According to r2SCAN+rVV10, cubic CsInF₃ [Fm3̄m] has a formation energy of -2.8 eV/atom.
According to HSE06 under pressure (with r2SCAN's cells and pressures), monoclinic Cs₂AgTaSe₄ [C2] has a HSE06 gap's slope with the logarithm of the volume of 0.31 eV and a least direct HSE06 gap's slope with the logarithm of the volume of 0.40 eV.
At the r2SCAN+U level, rhombohedral LiMn₃CrO₈ [R3m] shows a net magnetic moment of 0.9 μB/atom.
According to r2SCAN, tetragonal LiTlCl₂ [I4/mcm] has a theoretical band gap of 2.2 eV.
At the PBE level, cubic ZrIr₃B [Pm3̄m] shows a bulk modulus of 255 GPa.
At the r2SCAN+rVV10 level, Ruddlesden–Popper Sr₃Co₂O₅Cl₂ shows a formation energy of -2.4 eV/atom.
At the r2SCAN+rVV10 level, tetragonal ordered AuI₀.₅Br₀.₅ [P4₂cm] shows a volume of 30 Å³/atom.
According to r2SCAN, TiVFeSb [F-43m] has a net magnetic moment of 0.9 μB/atom.